Computed values

r²SCAN+rVV10 run on H-terminated Si(100)-(2×1) (one H per dimer atom), etch step (*Si)2(*SiH)SnF + HF(g) → (*Si)(*SiH)SnF2 + *SiH (HF breaking the Sn-Si back bond; Sn in place of the reacting Si atom), 1.18 nm² slab model finished: zero-point correction to the activation barrier (from the adsorbed state) = -0.16 eV, zero-point correction to the transition-state energy (relative to the separated reactants) = -0.08 eV, zero-point correction to the adsorption energy before reaction = 0.08 eV, zero-point correction to the reaction energy (from the separated reactants to the product) = 0.00 eV
HSE06 on r²SCAN geometries run on Si (Fd-3m) with Sb on 3.12% of the Si sites (1.5×10²¹ cm⁻³), periodic array of neutral dopants, at the undoped r2SCAN lattice, no spin-orbit coupling (remark: this method missed its lab check) finished: Fermi level above the valence band edge = 1.440 eV, optical effective mass of the electrons = 0.352 m_e, unscreened plasma energy = 2.46 eV
RPBE//r²SCAN+rVV10 run on amorphous SiO2 with 4.1 Si-CH3 per nm², etch step (*O)2Si(CH3)2 + H2O(g) → (*O)Si(CH3)2(OH) + *OH (H2O breaking the Si-O back bond), at the Si that starts bonded to O at 1.64, O at 1.65, C at 1.84 and C at 1.85 Å, whose 1.64 Å bond breaks, 1.45 nm² cell (remark: r2SCAN+rVV10 missed its lab check on barriers; a higher saddle may lie on the way; may include the release of crowding strain; one patch of a glass that a learned potential made; one site of one small amorphous model) finished: activation barrier (from the adsorbed state) = 1.48 eV, transition-state energy (relative to the separated reactants) = 1.47 eV, reverse barrier = 1.85 eV
HSE06 on r²SCAN geometries run on low-density amorphous InGaZnO₄ (4.75 g/cm³), O atom (bonded to 1 In, 1 Ga and 1 Zn at 1.81 to 2.09 Å), pristine, quenched model 2 (remark: such values missed their lab check; a learned potential made the glass) finished: quadrupole coupling C_Q of ¹⁷O = 5.73 MHz
rev-vdW-DF2 run on HfO₂(1̄11) (monoclinic, hydroxylated, terminal OH 2.3/nm², bridging OH 2.3/nm²), band of the antisymmetric Hf-O stretch of O bonded to three Hf (mixed with the antisymmetric Hf-O stretch of O bonded to two Hf; one mode per cell) at the reacting site after the step O-H* + O-HfCl3* → (O)2HfCl2* + HCl (earlier: HfCl4 binds at O-H and loses Cl as HCl), A_cell = 1.3 nm² (remark: the product may have lower forms) finished: mean length of the stretching bonds = 1.963 Å
ωB97M-V//ωB97X-D3(BJ) run on gas-phase dissociation HfH(NMe2)3⁻ → HfH(NMe2)2⁻ + NMe2 (remark: not checked against measurements; more diffuse functions might bind the anion more; the ion is at best metastable) finished: dissociation energy at 0 K = 3.59 eV
HSE06 on r²SCAN geometries run on am-Ga₂O₃, Ga atom (bonded to 4 O at 1.81 to 1.90 Å), pristine, quenched model 2 (remark: such values missed their lab check; a learned potential made the glass) finished: quadrupole coupling C_Q of ⁷¹Ga = 27.6 MHz
transition-state theory on ωB97M-V//r²SCAN+rVV10 run on amorphous Al₂O₃ surface bearing 7.2 OH groups per nm², reaction O-H* + MoO2Cl2 → O-MoO2Cl* + HCl at a full inhibitor layer of (diethylamino)trimethylsilane (bound by SiMe3(NEt2) + H* → SiC3H9* + C4H11N; 2.7 per nm²), less one molecule per cell,, supercell area 1.11 nm², p_gas = 10 Pa (remark: not checked against measurements; one patch of a glass that a learned potential made; the slab has a lower form; with estimated vibrations) finished: Arrhenius activation energy of the reaction from the adsorbed state (400 °C) = 1.30 eV, log10 of the rate constant of the reaction from the adsorbed state in s⁻¹ (400 °C) = 3.5, log10 of the reverse rate constant in s⁻¹ (400 °C) = 7.5, Arrhenius activation energy of desorption of the gaseous product (400 °C) = 0.34 eV, log10 of the rate constant of desorption of the gaseous product in s⁻¹ (400 °C) = 13.0, log10 of the reaction probability per collision (400 °C) = -5.0
r²SCAN+rVV10 run on P(NMe2)3 adsorbed on bare Cu(111), adsorbed without dissociation, 1.14/nm² finished: deformation energy of the surface = 0.19 eV, deformation energy of the adsorbate = 0.29 eV, interaction energy of the deformed adsorbate and surface = -2.18 eV, nonlocal dispersion term of the adsorption energy = -0.80 eV
rev-vdW-DF2//r²SCAN+rVV10 run on α-AlF₃(011̄2) (CN = 5 site), ligand transfer F* + SiCl4 → Cl* + SiFCl3, which hands Cl to a top Al atom (originally bonded to 5 F), A = 1.92 nm² per surface cell (remark: not checked against measurements) finished: adsorption energy before reaction (negative if bound) = -0.52 eV, reaction energy (from the separated reactants to the adsorbed products, before desorption) = -0.31 eV
harmonic transition-state theory on optB88-vdW//rev-vdW-DF2 run on the reaction N2H4* + Cl* → NH2NH* + HCl* on N-terminated ε-TaN(10-11) (remark: the same calculation in rev-vdW-DF2 missed its lab check on barriers; probably too high; only an estimate, as no saddle converged; a reactant or product has no intact minimum) finished: log10 of the forward rate constant in s⁻¹ (200 °C, per site at unit coverages) = -3.6, log10 of the forward rate constant in s⁻¹ (300 °C, per site at unit coverages) = -0.3, log10 of the forward rate constant in s⁻¹ (400 °C, per site at unit coverages) = 2.1
harmonic transition-state theory on rev-vdW-DF2 run on dissociation of adsorbed CH₃C(CH)CH₃ into adsorbed CH₃C(C)CH₃ and H on Ru(0001) (remark: this method missed its lab check on barriers) finished: log10 of the forward rate constant in s⁻¹ (200 °C) = 12.7, log10 of the forward rate constant in s⁻¹ (300 °C) = 12.9, log10 of the forward rate constant in s⁻¹ (400 °C) = 13.0, log10 of the backward rate constant in s⁻¹ (300 °C, per site at unit coverages) = 7.6
RPBE//rev-vdW-DF2 run on surface reaction Si₂H₆_ads → SiH₃SiH₂_ads + H_ads on Mo(110) with 2.9 × 10¹⁴ cm⁻² of preadsorbed (CH₃)₃CN, lateral cell area: 1.75 nm² (remark: it may split as it lands; the saddle is mainly another motion than the bond's breaking; the reactant is unbound in this method, so this means little) finished: activation barrier from the adsorbed reactant = 0.74 eV
r²SCAN-D4//ωB97X-D3(BJ) run on the gas-phase dissociative ionization e⁻ + CH3C≡CH → CH2C≡CH + H⁺ + 2 e⁻, parent molecule: propyne finished: thermochemical threshold energy at 0 K = 17.15 eV
ωB97M-V//r²SCAN+rVV10 run on β-Si₃N₄(0001) surface with OH and NH densities of 6.0 and 6.0 nm⁻², respectively, reaction Ru(acac)2(CO)2 → Ru(acac)2(CO)* + CO (Ru(acac)2(CO)2 = bis(acetylacetonato)dicarbonylruthenium), slab cell with a surface area of 1.50 nm² (remark: not checked against measurements; the slab has a lower form) finished: reaction energy (from the separated reactants to the adsorbed products) = -0.29 eV, reaction energy (from the separated reactants to the separated products) = -0.08 eV, desorption energy of the gaseous product = 0.21 eV
HSE06 on r²SCAN geometries (VASP) run on silicon carbide in P6₃mc, #186, Zr_Si at the (0001) double Shockley stacking fault (2SSF) of type (6,2), 4H stacking, Zhdanov indices ordered towards the Si face, total charge 0 e (remark: not checked against measurements) finished: segregation energy (on the site nearest the fault plane, negative if bound, from the bulk's cubic site) = 0.223 eV, segregation energy (on the lowest site near the fault, negative if bound, from the bulk's cubic site) = 0.214 eV
scalar-relativistic r²SCAN run on isolated neutral Mo–Tc diatomic system, collision treated classically, repulsive wall only, lowest state found, as a function of relative translational energy (remark: not checked against measurements) finished: momentum-transfer cross section (at 100 eV) = 4.34 Å², momentum-transfer cross section (at 300 eV) = 2.96 Å², momentum-transfer cross section (at 1000 eV) = 1.75 Å², momentum-transfer cross section (at 3000 eV) = 0.930 Å²
PBE0-D3(BJ)//ωB97X-D3(BJ) run on ionizing collision of an electron with a free FeF₂ molecule producing FeF + F⁺ + 2e (remark: not checked against measurements; a ground state's spin is unsure) finished: thermochemical threshold energy at 0 K = 23.01 eV
r²SCAN on r²SCAN+rVV10 geometries run on Ir(111) with one fcc-bound O atom per four top-layer Ir atoms (2×2 periodicity), C atom (bonded to 2 H, C and S) of intact adsorbed EtSH, areal coverage of 0.98 per square nanometer finished: Bader charge of C (ground state) = -0.10 e, Bader charge of C (with the core hole, counting its charge) = -1.10 e, adsorbate's gain of Bader electrons with the core hole (which overstates the charge transfer) = 0.50
r²SCAN+rVV10 run on short-circuited W(110)/Hf₀.₅Zr₀.₅O₂(001)/W(110) capacitor with a polar Pca2_1 film, 8 cation planes thick, ordered alloy, bcc W strained to fit the film, abrupt single-domain model, polarization counted from cubic fluorite, with 1/2 N added for each outermost cation at its top interface, polarized toward the top interface, at the interface that the polarization points away from (remark: not checked against measurements) finished: distance from the film's outermost cations to the electrode's first plane = 2.80 Å, buckling of the electrode's first plane = 0.23 Å, Bader charge of the nearer half of the electrode = 3.27 e/nm², mean Bader charge of the film's outermost O = -1.25 e, greatest height of the film's O beyond its outermost cations = 1.49 Å
one-shot HSE06 on r²SCAN+rVV10 orbitals and geometries run on free-standing SnO₂(101) thin film (rutile, P42/mnm, 6 cation layers), 2 N substituted for 3 O, 1× per 27 Å² surface cell on each side (remark: this method missed its lab check; the k-mesh can miss a band edge) finished: ionisation energy (from the bulk band edge, mean of both faces) = 8.02 eV
PBE0-D3(BJ)//ωB97X-D3(BJ) run on the gas-phase dissociative electron attachment e⁻ + SiBr3 → SiBr2⁻ + Br (remark: not checked against measurements) finished: thermochemical threshold energy at 0 K = 0.81 eV
r²SCAN ΔSCF run on tetragonal strontium titanate in I4/mcm, #140, Mg on the Ti site (Mg_{Ti}), charge -2, atom: O with 1 Ti at 1.84 Å, 1 Mg at 2.03 Å and 4 Sr at 2.60 to 2.87 Å, 2.0 Å from the defect (remark: such values missed their lab check) finished: core-level O 1s binding-energy shift (relative to the same site in the perfect crystal) = -0.19 eV, core-level O 1s binding-energy shift (relative to the mean over O's sites in the perfect crystal) = -0.20 eV, initial-state part of the O 1s shift (relative to the same site in the perfect crystal) = -0.35 eV, final-state (screening) part of the O 1s shift (relative to the same site in the perfect crystal) = 0.16 eV
r²SCAN run on asymmetric 27.8° grain boundary (2 -8 7)/(-10 4 1) (Σ13) in fcc Rh (remark: not checked against measurements) finished: grain boundary energy = 1.39 J/m²